Computed values

crystal & space group & case & theory & frequency below which heat is carried (50%) [cm-1] & frequency below which heat is carried (90%) [cm-1] \\
\hline
Y$_{2}$O$_{2}$CN$_{2}$ & P6$_{3}$/mmc & at 300 K & r2SCAN meta-GGA & 97 & 193 \\